Relaxed structures from a DFT study of these cases:
- In on Si's site with added H near the interface of SiO2 on Si0.75Ge0.25(001) strained to Si
- In on Si's site near the interface of SiO2 on Si0.75Ge0.25(001) strained to Si

They can include metastable forms and reference structures, such as a clean host or a free molecule. Learned potentials proposed many of the starting structures, and made any amorphous part.

A periodic cell (Ge20H6InO69Si112, charge -1), relaxed in r2SCAN:
208
Lattice="10.8886 0 0 0 10.8886 0 0.5327 0.1803 30.2467" pbc="T T T"
O 2.82 8.204 0.131
O 8.335 2.714 0.229
Si 4.404 4.126 0.637
Si 1.66 7.112 0.58
Si 3.939 9.327 0.615
Si 1.284 1.293 0.703
Si 7.456 7.388 0.742
Si 9.146 9.113 0.733
Si 7.256 1.576 0.752
Si 9.445 3.787 0.822
Si 2.812 5.427 1.836
Si 8.324 5.532 1.946
Si 0.102 8.215 1.947
Si 5.585 8.213 1.927
Si 2.832 0.049 1.954
Si 5.691 2.781 2.042
Si 8.297 10.859 2.081
Si 0.051 2.621 2.167
Si 4.209 6.786 3.247
Si 4.222 1.412 3.307
Si 1.504 4.083 3.308
Si 9.707 6.814 3.348
Si 1.476 9.564 3.328
Si 7.007 4.161 3.385
Si 6.857 9.56 3.392
Si 9.619 1.286 3.507
Si 2.876 8.183 4.64
Si 2.884 2.768 4.692
Ge 0.141 5.427 4.74
Ge 5.541 5.456 4.731
Si 8.308 8.191 4.684
Ge 5.514 0.034 4.772
Si 8.317 2.766 4.768
Ge 0.133 10.83 4.828
Ge 1.532 1.405 6.135
Si 4.197 4.084 6.14
Ge 1.536 6.846 6.112
Ge 6.962 6.848 6.124
Si 4.163 9.512 6.124
Ge 6.935 1.418 6.162
Si 9.668 4.076 6.161
Si 9.618 9.476 6.168
Si 0.138 2.745 7.529
Si 5.553 2.765 7.539
Si 8.31 5.438 7.512
Si 2.869 5.454 7.516
Si 5.563 8.205 7.5
Si 11.01 8.162 7.522
Si 2.855 10.883 7.521
Si 8.3 10.884 7.518
Si 4.194 1.388 8.869
Si 9.648 1.379 8.863
Si 1.521 4.079 8.881
Si 6.951 4.092 8.891
Si 4.216 6.841 8.861
Si 9.66 6.798 8.876
Si 1.486 9.527 8.877
Si 6.927 9.541 8.881
Si 2.885 8.207 10.238
Si 8.302 8.171 10.215
Si 2.887 2.749 10.267
Si 8.312 2.728 10.253
Ge 11.013 5.407 10.267
Ge 5.555 5.454 10.263
Ge 5.539 10.915 10.267
Ge 10.999 10.897 10.262
Ge 1.558 6.806 11.629
Si 9.62 9.507 11.608
Ge 1.542 1.381 11.681
Ge 6.911 1.419 11.701
Si 9.651 4.036 11.666
Si 4.224 4.077 11.695
Ge 6.961 6.828 11.668
Si 4.176 9.573 11.682
Si 11.019 8.174 12.899
Si 8.287 5.369 13.001
Si 5.567 8.243 13.002
Si 8.239 10.822 12.993
Si 11.045 2.73 13.052
Si 2.909 5.439 13.074
Si 2.883 10.927 13.145
Si 5.542 2.78 13.162
Si 9.624 1.288 14.259
Si 1.441 9.442 14.277
Si 1.568 4.055 14.436
Si 4.272 6.892 14.376
Si 6.989 4.13 14.471
Si 6.855 9.566 14.452
Si 4.197 1.443 14.561
In 9.658 6.821 14.553
Si 10.894 10.714 15.579
Si 8.394 2.667 15.698
Si 2.78 8.144 15.695
Ge 5.79 5.733 15.825
Si 3.044 2.982 15.948
Si 8.162 8.313 15.918
Ge 5.571 10.952 15.92
Ge 11.158 5.318 15.955
O 1.099 0.813 16.313
Si 10.108 3.529 17.049
Si 4.234 4.617 17.092
Si 3.929 9.623 17.076
Si 9.385 9.794 17.134
Si 7.319 1.197 17.164
Si 1.849 6.542 17.169
O 2.336 2.588 17.436
Si 0.845 1.926 17.46
Ge 6.863 7.196 17.545
O 8.434 0.126 17.723
O 3.124 5.662 17.719
H 2.997 10.541 17.787
H 9.656 3.857 18.418
O 5.038 3.993 18.366
O 10.014 9.008 18.446
O 6.816 2.038 18.473
O 1.128 7.234 18.466
Si 5.26 8.56 18.627
O 0.437 1.125 18.813
Si 6.338 3.433 19.125
O 7.563 4.503 19.182
O 9.589 6.45 19.188
Si 10.644 7.698 19.169
Si 8.007 6.067 19.382
O 5.896 9.843 19.472
O 4.634 7.576 19.796
Si 10.967 1.21 20.375
O 5.86 3.134 20.629
O 9.367 1.151 20.705
O 11.044 8.141 20.682
O 0.675 2.603 20.913
O 4.663 0.805 21.044
O 7.754 6.371 20.982
Si 5.641 10.412 20.966
O 0.734 10.776 21.061
O 3.267 2.983 21.247
Si 4.527 7.7 21.403
Si 4.728 2.364 21.475
O 1.596 4.977 21.636
O 7.058 10.886 21.559
Si 10.948 9.426 21.653
Si 8.611 0.252 21.832
Si 1.789 3.356 21.794
O 3.01 7.313 21.815
O 4.941 9.216 21.825
O 9.369 9.713 21.916
O 5.498 6.673 22.183
Si 7.003 6.137 22.399
Si 2.318 6.073 22.581
O 7 4.577 22.867
O 5.213 2.556 23.015
O 0.796 9.123 23.053
O 8.734 1.002 23.255
O 1.534 2.841 23.305
O 3.477 5.243 23.353
O 7.658 6.996 23.613
O 1.316 6.638 23.712
Si 6.219 3.528 23.833
H 2.003 3.248 24.04
Si 0.648 8.019 24.215
O 9.994 7.722 24.49
Si 8.097 1.227 24.711
O 7.219 2.588 24.686
O 5.364 4.397 24.904
Si 3.934 5.133 24.887
Si 8.549 7.224 24.94
O 7.194 10.818 25.128
O 2.772 4.21 25.552
O 4.04 6.595 25.557
O 1.323 8.557 25.565
O 9.331 1.442 25.736
O 8.678 5.817 25.75
O 7.952 8.383 25.914
O 5.436 8.853 25.937
H 2.788 10.574 26.022
Si 6.882 9.58 26.138
O 0.758 2.71 26.38
Si 4.548 7.683 26.645
Si 2.13 9.429 26.66
Si 2.035 3.583 26.844
Si 10.157 2.248 26.86
O 9.349 3.617 27.204
Si 8.955 5.194 27.219
O 3.259 8.425 27.291
O 3.105 2.63 27.585
O 6.924 10.214 27.634
O 5.268 4.179 27.65
O 5.416 6.858 27.748
O 1.627 4.811 27.801
O 1.104 9.984 27.782
O 10.174 6.042 27.904
O 5.368 1.473 27.962
O 10.351 1.207 28.093
O 7.598 5.355 28.075
Si 4.56 2.841 28.252
Si 6.014 5.465 28.33
Si 6.152 0.258 28.71
Si 0.573 5.555 28.771
Si 11.021 10.788 28.796
O 9.911 9.764 29.395
O 1.372 6.763 29.489
O 5.102 10.214 29.518
H 7.705 7.344 29.552
O 7.222 0.958 29.688
O 4.418 3.134 29.839
O 10.915 4.475 29.831
O 5.748 5.392 29.932
H 2.335 2.416 29.956
O 0.95 0.363 30.105

A periodic cell (Ge20H6InO69Si112, net moment 1 μB), relaxed in r2SCAN:
208
Lattice="10.8886 0 0 0 10.8886 0 0.5327 0.1803 30.2467" pbc="T T T"
O 2.818 8.2 0.135
O 8.335 2.711 0.232
Si 4.399 4.123 0.63
Si 1.656 7.109 0.575
Si 3.937 9.323 0.611
Si 1.278 1.285 0.698
Si 7.254 1.572 0.747
Si 7.45 7.382 0.737
Si 9.141 9.106 0.726
Si 9.446 3.784 0.818
Si 2.811 5.425 1.834
Si 8.32 5.528 1.943
Si 0.097 8.212 1.943
Si 5.582 8.209 1.924
Si 2.829 0.045 1.95
Si 5.687 2.777 2.037
Si 8.296 10.855 2.077
Si 0.052 2.62 2.164
Si 4.206 6.783 3.241
Si 4.218 1.409 3.3
Si 1.503 4.081 3.304
Si 9.703 6.811 3.343
Si 1.473 9.56 3.321
Si 7.004 4.157 3.378
Si 6.855 9.557 3.386
Si 9.618 1.284 3.5
Si 2.873 8.18 4.637
Si 2.882 2.765 4.688
Ge 0.138 5.424 4.736
Ge 5.539 5.453 4.726
Si 8.305 8.189 4.681
Ge 5.511 0.03 4.765
Si 8.314 2.762 4.763
Ge 0.131 10.826 4.822
Ge 1.529 1.401 6.127
Si 4.196 4.082 6.133
Ge 1.533 6.841 6.106
Ge 6.958 6.844 6.118
Si 4.162 9.51 6.117
Ge 6.931 1.413 6.154
Si 9.666 4.073 6.153
Si 9.617 9.474 6.162
Si 0.135 2.741 7.525
Si 5.55 2.761 7.535
Si 8.308 5.435 7.508
Si 2.868 5.45 7.512
Si 5.56 8.202 7.497
Si 11.01 8.159 7.518
Si 2.854 10.881 7.516
Si 8.297 10.88 7.514
Si 4.192 1.385 8.863
Si 9.644 1.376 8.856
Si 1.519 4.075 8.874
Si 6.949 4.088 8.883
Si 4.213 6.838 8.856
Si 9.658 6.795 8.868
Si 1.487 9.524 8.869
Si 6.925 9.537 8.875
Si 8.307 2.724 10.25
Si 2.883 8.203 10.237
Si 8.302 8.167 10.216
Si 2.886 2.747 10.269
Ge 11.011 5.404 10.266
Ge 5.556 5.451 10.259
Ge 5.537 10.91 10.266
Ge 10.999 10.895 10.254
Ge 1.554 6.803 11.624
Si 9.621 9.508 11.599
Ge 1.538 1.376 11.674
Ge 6.904 1.416 11.696
Si 9.649 4.032 11.657
Si 4.224 4.077 11.689
Ge 6.959 6.824 11.664
Si 4.174 9.569 11.677
Si 11.021 8.179 12.903
Si 8.279 5.355 13.009
Si 5.563 8.234 13.009
Si 8.245 10.825 12.987
Si 11.037 2.72 13.055
Si 2.913 5.442 13.076
Si 2.875 10.918 13.146
Si 5.539 2.779 13.166
Si 9.62 1.283 14.268
Si 1.44 9.441 14.289
Si 1.558 4.058 14.415
Si 4.272 6.887 14.389
Si 6.871 9.557 14.432
Si 4.186 1.438 14.546
Si 6.983 4.122 14.484
In 9.659 6.812 14.535
Si 10.898 10.717 15.592
Si 8.393 2.663 15.709
Si 2.783 8.146 15.705
Ge 5.793 5.731 15.839
Ge 5.58 10.945 15.933
Si 3.042 2.989 15.98
Ge 0.282 5.305 15.992
Si 8.163 8.317 15.959
O 1.096 0.838 16.306
Si 10.095 3.526 17.075
Si 4.24 4.627 17.119
Si 3.935 9.621 17.082
Si 7.324 1.201 17.182
Si 1.857 6.562 17.197
Si 9.403 9.803 17.165
Si 0.84 1.922 17.481
O 2.329 2.592 17.454
Ge 6.866 7.183 17.568
O 8.437 0.129 17.736
O 3.125 5.67 17.734
H 3.008 10.55 17.787
H 9.647 3.861 18.441
O 5.042 4.001 18.386
O 6.811 2.043 18.478
O 1.129 7.247 18.485
O 10.018 9.012 18.472
Si 5.262 8.563 18.644
O 0.424 1.104 18.813
Si 6.341 3.434 19.148
O 7.569 4.502 19.19
O 9.593 6.452 19.196
Si 10.646 7.702 19.202
Si 8.015 6.061 19.41
O 5.895 9.849 19.474
O 4.63 7.575 19.796
Si 10.972 1.202 20.387
O 5.867 3.129 20.646
O 9.373 1.148 20.716
O 11.045 8.138 20.71
O 0.692 2.6 20.892
O 7.761 6.368 21.001
Si 5.644 10.412 20.978
O 4.667 0.804 21.051
O 0.743 10.77 21.069
O 3.275 2.989 21.251
Si 4.521 7.695 21.41
Si 4.731 2.361 21.492
O 1.593 4.975 21.637
O 7.065 10.878 21.559
Si 10.956 9.428 21.682
Si 8.615 0.254 21.849
Si 1.793 3.355 21.794
O 3.005 7.309 21.811
O 4.942 9.211 21.825
O 9.378 9.718 21.938
O 5.495 6.663 22.174
Si 6.997 6.131 22.416
Si 2.316 6.069 22.586
O 6.996 4.571 22.876
O 5.216 2.546 23.029
O 0.809 9.126 23.077
O 8.728 1.014 23.263
O 1.527 2.83 23.297
O 3.478 5.241 23.352
O 7.636 6.996 23.629
O 1.318 6.637 23.718
Si 6.217 3.524 23.85
H 1.987 3.232 24.041
Si 0.643 8.011 24.229
O 9.983 7.713 24.467
Si 8.092 1.226 24.724
O 7.217 2.588 24.705
O 5.358 4.395 24.912
Si 3.927 5.131 24.89
Si 8.546 7.221 24.946
O 7.19 10.812 25.126
O 2.762 4.206 25.547
O 4.034 6.593 25.558
O 1.295 8.535 25.595
O 9.326 1.431 25.749
O 8.679 5.813 25.752
O 7.959 8.383 25.921
O 5.439 8.845 25.934
H 2.769 10.559 26.002
Si 6.882 9.575 26.139
O 0.753 2.705 26.378
Si 4.545 7.681 26.645
Si 2.122 9.421 26.664
Si 2.029 3.579 26.84
Si 10.155 2.244 26.866
O 9.348 3.613 27.21
Si 8.952 5.189 27.221
O 3.26 8.426 27.293
O 3.1 2.626 27.582
O 6.922 10.212 27.634
O 5.264 4.176 27.653
O 5.412 6.855 27.75
O 1.624 4.806 27.799
O 1.113 9.987 27.797
O 10.168 6.039 27.909
O 5.364 1.471 27.965
O 10.354 1.209 28.104
O 7.595 5.352 28.077
Si 4.554 2.838 28.25
Si 6.011 5.462 28.328
Si 6.15 0.255 28.706
Si 0.572 5.552 28.767
Si 11.018 10.784 28.801
O 9.905 9.756 29.392
O 1.371 6.759 29.488
H 7.698 7.336 29.548
O 5.102 10.212 29.519
O 7.22 0.953 29.688
O 4.408 3.131 29.839
O 10.919 4.474 29.835
H 2.327 2.397 29.941
O 5.746 5.389 29.933
O 0.93 0.35 30.126

A periodic cell (Ge20H6InO69Si112, charge +1), relaxed in r2SCAN:
208
Lattice="10.8886 0 0 0 10.8886 0 0.5327 0.1803 30.2467" pbc="T T T"
O 2.817 8.202 0.136
O 8.337 2.711 0.232
Si 4.399 4.123 0.616
Si 1.655 7.109 0.562
Si 3.939 9.325 0.6
Si 1.276 1.279 0.683
Si 7.255 1.571 0.735
Si 7.449 7.378 0.727
Si 9.138 9.106 0.712
Si 9.45 3.785 0.808
Si 2.812 5.425 1.828
Si 2.829 0.046 1.944
Si 8.32 5.527 1.938
Si 0.095 8.213 1.937
Si 5.583 8.207 1.917
Si 5.685 2.777 2.029
Si 8.298 10.853 2.071
Si 0.058 2.619 2.156
Si 4.206 6.783 3.23
Si 4.219 1.409 3.289
Si 1.505 4.081 3.293
Si 9.704 6.81 3.334
Si 1.473 9.559 3.309
Si 7.003 4.155 3.367
Si 6.857 9.555 3.376
Si 9.62 1.285 3.487
Si 2.873 8.179 4.635
Si 2.882 2.764 4.685
Ge 0.14 5.423 4.73
Ge 5.54 5.455 4.721
Si 8.306 8.187 4.679
Ge 5.512 0.03 4.758
Si 8.314 2.761 4.759
Ge 0.131 10.825 4.817
Ge 1.528 1.399 6.118
Ge 6.931 1.41 6.145
Si 4.197 4.081 6.123
Si 9.668 4.073 6.144
Ge 1.533 6.838 6.098
Ge 6.958 6.843 6.111
Si 4.164 9.511 6.107
Si 9.619 9.474 6.154
Si 0.135 2.74 7.525
Si 5.551 2.76 7.534
Si 2.869 5.448 7.513
Si 8.31 5.434 7.507
Si 5.559 8.201 7.496
Si 11.012 8.158 7.518
Si 2.855 10.88 7.515
Si 8.297 10.879 7.513
Si 4.191 1.385 8.857
Si 9.644 1.375 8.851
Si 1.521 4.072 8.869
Si 6.95 4.086 8.877
Si 4.213 6.837 8.851
Si 9.658 6.795 8.863
Si 1.49 9.522 8.864
Si 6.926 9.536 8.87
Si 2.882 8.2 10.242
Si 8.302 8.165 10.221
Si 2.887 2.746 10.276
Si 8.306 2.721 10.253
Ge 11.013 5.404 10.269
Ge 5.559 5.451 10.261
Ge 5.537 10.909 10.268
Ge 11.002 10.894 10.255
Ge 1.552 6.8 11.626
Si 9.622 9.51 11.597
Ge 1.536 1.374 11.672
Ge 6.9 1.417 11.694
Si 9.648 4.032 11.653
Si 4.226 4.079 11.687
Ge 6.958 6.824 11.664
Si 4.173 9.569 11.674
Si 11.021 8.182 12.913
Si 8.278 5.352 13.019
Si 5.561 8.231 13.018
Si 8.246 10.827 12.988
Si 11.034 2.717 13.064
Si 2.916 5.442 13.083
Si 5.54 2.782 13.173
Si 2.873 10.916 13.151
Si 9.616 1.283 14.274
Si 1.442 9.441 14.298
Si 1.554 4.059 14.411
Si 4.271 6.885 14.399
Si 6.877 9.556 14.426
Si 4.182 1.438 14.541
Si 6.982 4.121 14.494
In 9.66 6.811 14.537
Si 10.899 10.721 15.6
Si 8.396 2.663 15.721
Si 2.786 8.148 15.714
Ge 5.795 5.733 15.851
Ge 5.586 10.945 15.941
Si 3.042 2.993 16
Ge 0.289 5.301 16.01
Si 8.162 8.322 15.979
O 1.091 0.859 16.296
Si 10.092 3.53 17.092
Si 4.244 4.631 17.137
Si 3.94 9.623 17.086
Si 7.327 1.204 17.196
Si 1.86 6.57 17.215
Si 9.411 9.808 17.184
Si 0.84 1.921 17.493
O 2.33 2.591 17.466
Ge 6.869 7.178 17.579
O 8.44 0.131 17.742
O 3.126 5.675 17.743
H 3.013 10.556 17.785
O 5.045 4.004 18.399
O 6.808 2.046 18.484
H 9.647 3.866 18.457
O 1.129 7.253 18.496
O 10.022 9.014 18.484
Si 5.265 8.567 18.657
O 0.415 1.087 18.808
Si 6.342 3.435 19.164
O 7.571 4.502 19.191
O 9.594 6.454 19.196
Si 10.647 7.704 19.222
Si 8.021 6.057 19.426
O 5.894 9.855 19.475
O 4.631 7.574 19.797
Si 10.973 1.197 20.39
O 9.376 1.147 20.717
O 5.872 3.129 20.659
O 11.042 8.138 20.726
O 0.702 2.6 20.868
O 7.762 6.367 21.007
Si 5.646 10.413 20.986
O 4.67 0.806 21.056
O 0.748 10.768 21.07
O 3.279 2.989 21.251
Si 4.519 7.693 21.414
Si 4.731 2.362 21.505
O 1.594 4.975 21.626
O 7.071 10.874 21.558
Si 10.96 9.432 21.698
Si 1.793 3.355 21.786
O 3.001 7.308 21.806
O 4.943 9.208 21.824
Si 8.617 0.259 21.856
O 9.384 9.726 21.953
O 5.494 6.659 22.171
Si 6.995 6.13 22.425
Si 2.312 6.067 22.582
O 6.997 4.57 22.881
O 5.214 2.548 23.04
O 0.817 9.13 23.089
O 8.721 1.03 23.264
O 1.513 2.825 23.283
O 3.476 5.242 23.348
O 7.633 7 23.631
O 1.313 6.633 23.712
Si 6.216 3.527 23.86
H 1.974 3.22 24.03
Si 0.643 8.006 24.234
O 9.982 7.712 24.467
Si 8.088 1.23 24.728
O 7.213 2.592 24.72
O 5.357 4.407 24.915
Si 3.922 5.134 24.887
Si 8.545 7.222 24.947
O 7.189 10.812 25.123
O 2.761 4.202 25.54
O 4.02 6.594 25.561
O 1.297 8.517 25.604
O 9.323 1.428 25.754
O 8.676 5.812 25.751
O 7.959 8.382 25.924
O 5.438 8.844 25.926
H 2.759 10.556 25.988
Si 6.881 9.574 26.132
O 0.751 2.703 26.374
Si 4.543 7.684 26.64
Si 2.123 9.419 26.66
Si 2.028 3.577 26.832
Si 10.153 2.244 26.864
O 9.349 3.614 27.215
Si 8.95 5.189 27.218
O 3.266 8.436 27.297
O 3.096 2.625 27.58
O 6.92 10.209 27.63
O 5.261 4.178 27.652
O 5.412 6.858 27.746
O 1.624 4.804 27.795
O 1.115 9.988 27.797
O 10.164 6.041 27.91
O 5.365 1.474 27.962
O 10.356 1.213 28.109
O 7.594 5.351 28.079
Si 4.55 2.839 28.242
Si 6.01 5.465 28.319
Si 6.15 0.256 28.695
Si 0.572 5.553 28.755
Si 11.017 10.784 28.793
O 9.901 9.754 29.384
O 1.372 6.761 29.481
H 7.695 7.329 29.539
O 5.102 10.217 29.517
O 7.221 0.95 29.684
O 4.403 3.13 29.836
O 10.925 4.481 29.835
H 2.324 2.386 29.921
O 5.744 5.393 29.928
O 0.921 0.339 30.132

A periodic cell (Ge20H6InO69Si112, charge -1), relaxed in HSE06:
208
Lattice="10.8886 0 0 0 10.8886 0 0.5327 0.1803 30.2467" pbc="T T T"
O 2.827 8.194 0.161
O 8.331 2.714 0.26
Si 4.411 4.13 0.648
Si 1.668 7.102 0.602
Si 3.943 9.318 0.64
Si 1.288 1.279 0.716
Si 7.255 1.571 0.77
Si 9.444 3.782 0.848
Si 7.465 7.385 0.773
Si 9.156 9.112 0.753
Si 2.825 5.426 1.856
Si 5.59 8.207 1.947
Si 2.826 0.035 1.973
Si 8.325 5.527 1.972
Si 0.106 8.206 1.963
Si 5.687 2.774 2.053
Si 8.299 10.856 2.096
Si 0.056 2.611 2.178
Si 4.218 1.407 3.315
Si 1.511 4.075 3.315
Si 4.214 6.784 3.264
Si 1.477 9.551 3.344
Si 7.005 4.153 3.397
Si 9.709 6.81 3.363
Si 6.862 9.555 3.405
Si 9.621 1.283 3.518
Si 2.886 2.763 4.7
Ge 0.146 5.419 4.747
Ge 5.542 5.45 4.743
Si 2.879 8.177 4.653
Si 8.31 8.188 4.692
Ge 5.513 0.03 4.778
Si 8.318 2.761 4.774
Ge 0.133 10.822 4.837
Ge 1.533 1.4 6.141
Si 4.196 4.078 6.148
Ge 1.538 6.838 6.12
Ge 6.964 6.844 6.131
Si 4.164 9.507 6.131
Ge 6.935 1.414 6.167
Si 9.669 4.071 6.165
Si 9.617 9.47 6.176
Si 0.137 2.741 7.532
Si 5.553 2.761 7.542
Si 2.87 5.447 7.521
Si 8.313 5.433 7.514
Si 5.563 8.202 7.503
Si 11.01 8.157 7.524
Si 2.857 10.878 7.524
Si 8.299 10.878 7.521
Si 4.195 1.385 8.868
Si 9.645 1.376 8.861
Si 1.52 4.073 8.881
Si 6.953 4.087 8.889
Si 4.214 6.838 8.86
Si 9.659 6.794 8.874
Si 1.486 9.521 8.875
Si 6.927 9.536 8.881
Si 8.31 2.723 10.248
Si 2.883 8.204 10.234
Si 8.302 8.167 10.209
Si 2.888 2.745 10.261
Ge 11.013 5.404 10.264
Ge 5.555 5.45 10.256
Ge 5.539 10.911 10.264
Ge 10.998 10.893 10.255
Ge 1.557 6.804 11.627
Si 9.619 9.503 11.599
Ge 1.542 1.375 11.673
Ge 6.91 1.416 11.7
Si 9.648 4.032 11.657
Si 4.223 4.072 11.685
Ge 6.96 6.824 11.661
Si 4.171 9.571 11.675
Si 11.017 8.176 12.893
Si 11.043 2.728 13.036
Si 8.284 5.363 12.99
Si 5.562 8.24 12.989
Si 8.241 10.814 12.984
Si 2.912 5.434 13.062
Si 2.882 10.922 13.137
Si 5.535 2.777 13.153
Si 9.628 1.285 14.242
Si 1.441 9.443 14.271
Si 1.567 4.048 14.413
Si 4.269 6.889 14.362
Si 6.847 9.562 14.435
Si 6.983 4.126 14.455
In 9.649 6.822 14.537
Si 4.191 1.439 14.551
Si 10.887 10.711 15.567
Si 8.39 2.66 15.668
Si 2.78 8.139 15.683
Ge 5.787 5.733 15.812
Si 3.03 2.977 15.931
Ge 11.158 5.316 15.92
Si 8.142 8.303 15.901
Ge 5.567 10.945 15.904
O 1.08 0.792 16.334
Si 10.099 3.532 17.011
Si 7.316 1.196 17.138
Si 4.225 4.612 17.071
Si 1.843 6.534 17.148
Si 3.931 9.614 17.066
Si 9.368 9.786 17.103
Si 0.83 1.932 17.45
O 2.32 2.588 17.412
Ge 6.855 7.191 17.542
O 8.427 0.123 17.691
O 3.117 5.657 17.696
H 2.998 10.535 17.768
O 5.038 3.992 18.338
O 6.815 2.047 18.438
H 9.634 3.876 18.37
O 1.112 7.223 18.438
O 10.004 8.994 18.404
Si 5.255 8.56 18.629
O 0.416 1.174 18.821
Si 6.332 3.431 19.102
Si 10.635 7.697 19.143
O 7.555 4.5 19.174
O 9.579 6.453 19.186
Si 8.002 6.06 19.38
O 5.883 9.846 19.47
O 4.639 7.581 19.804
Si 10.954 1.235 20.382
O 5.843 3.126 20.601
O 11.045 8.162 20.643
O 9.359 1.174 20.725
O 0.666 2.617 20.936
O 4.653 0.806 21.039
O 7.752 6.355 20.98
Si 5.633 10.416 20.961
O 0.722 10.792 21.045
O 3.259 2.986 21.249
Si 4.534 7.707 21.409
Si 4.72 2.364 21.46
O 7.051 10.891 21.547
Si 10.938 9.437 21.621
O 1.598 4.98 21.663
Si 8.602 0.252 21.829
Si 1.789 3.36 21.81
O 3.023 7.309 21.818
O 4.936 9.226 21.825
O 9.36 9.715 21.879
O 5.518 6.701 22.196
Si 7.014 6.141 22.403
Si 2.322 6.083 22.595
O 6.983 4.584 22.874
O 5.213 2.556 22.994
O 0.778 9.131 23.022
O 8.725 0.965 23.268
O 1.546 2.836 23.317
O 3.475 5.258 23.374
O 7.697 6.983 23.611
O 1.318 6.667 23.712
Si 6.208 3.522 23.826
H 2.003 3.251 24.052
Si 0.653 8.051 24.204
O 10.008 7.752 24.517
Si 8.09 1.222 24.717
O 7.212 2.578 24.665
O 5.346 4.366 24.908
Si 3.931 5.126 24.903
Si 8.567 7.234 24.947
O 7.186 10.824 25.158
O 1.351 8.617 25.527
O 2.758 4.218 25.566
O 4.06 6.58 25.578
O 9.325 1.459 25.732
O 8.708 5.835 25.765
O 7.944 8.388 25.908
O 5.435 8.847 25.963
H 2.819 10.603 26.077
Si 6.877 9.58 26.157
O 0.76 2.702 26.398
Si 4.546 7.676 26.664
Si 2.138 9.444 26.665
Si 10.154 2.247 26.863
Si 2.033 3.581 26.857
O 9.357 3.622 27.208
Si 8.966 5.199 27.229
O 3.247 8.414 27.287
O 3.114 2.638 27.592
O 5.289 4.171 27.667
O 6.913 10.211 27.654
O 1.618 4.795 27.824
O 5.405 6.85 27.771
O 1.091 9.973 27.78
O 10.18 6.036 27.931
O 5.361 1.469 27.996
O 10.339 1.191 28.082
O 7.602 5.367 28.07
Si 4.564 2.845 28.268
Si 6.022 5.462 28.342
Si 6.151 0.255 28.734
Si 0.576 5.545 28.797
Si 11.018 10.783 28.797
O 9.92 9.762 29.418
O 1.385 6.74 29.518
H 7.719 7.332 29.585
O 5.11 10.213 29.552
O 7.222 0.956 29.707
O 4.409 3.153 29.848
O 10.91 4.476 29.86
O 5.767 5.384 29.944
H 2.372 2.402 29.99
O 0.956 0.373 30.091
